[DFT (r2SCAN)] BaPt2Zn2 (space group I4/mmm, #139), neutral V_Ba center, 25-atom cell: density of electronic states g(E) within roughly 0.4 eV on either side of the Fermi level = 0.338 states/eV per atom
[SCAN+rVV10] IrCoPtAl (space group P4mm, #99), (110) surface plane, 3.9 Å film: density of electronic states g(E) within roughly 0.2 eV on either side of the Fermi level = 0.823 states/eV per atom, highest spin magnetic moment among all atomic sites = 2.036 μB
[DFT (LDA)] fluorite-type CoSi2 (space group Fm-3m, #225), Cr_Co center, 1 in 8 (remark: doubtful: it includes the strain energy of another functional's geometry): ΔE_sub = 2.39 eV
[DFT (PBEsol)] MnFeAl2 (space group Cmcm, #63): formation energy from the elements = -0.27 eV atom⁻¹